Simulation summary

## H-covered Si(001)-2×1, strained by +3.0% in its plane, reaction SiCl2(g) + H* → SiHCl2* (insertion in a surface bond) at a surface Si atom, 2.51 nm² cell
transition-state theory on HSE06-D3(BJ)//r2SCAN+rVV10 results
remark: not checked against measurements
log10[k(800 °C)/s⁻¹], starting from the adsorbed state: 8.7
log10[k(1000 °C)/s⁻¹], starting from the adsorbed state: 9.3